When HfZrS₃ (space group C2/m) is calculated with r2SCAN, the shortest bond length from Zr to its first coordination sphere is 2.555 Å and the maximum first-shell Zr–neighbour separation r_max is 2.620 Å.

When ZrIrNiSn (space group R3m) (under uniaxial strain of -1.2% in the [112̄0] direction) is calculated with PBEsol (remark: doubtful: the cells may differ in a second way, such as a distortion that only some of them made, so their differences needn't come from the stated change), the shortest bond length from Zr to its first coordination sphere is 2.629 Å.